Simulation summary

Calculations on orthorhombic TiRuNi3Al3 (Amm2, No. 38) (-1.6% uniaxial strain along [100]) with MS0 yield a density of states within about 0.2 eV of the Fermi level of 0.628 states/eV per atom.
Calculations on cubic NbRuCoAl (F-43m, No. 216) with HSE yield a density of states within about 0.2 eV of the Fermi level of 0.223 states/eV per atom, a spin polarisation near the Fermi level of 99.98 % and a largest spin moment on one atom of 1.541 μB.
With GGA-PBEsol, we obtain for PtNi2Ge (I-4m2) a density of states within about 0.2 eV of the Fermi level of 0.713 states/eV per atom and a mean Fermi velocity of 3.618 10⁵ m/s.
Calculations on Sc5Pt4Ga (P4/mmm) with vdW-DF (remark: doubtful) yield a density of states within about 0.2 eV of the Fermi level of 0.606 states/eV per atom.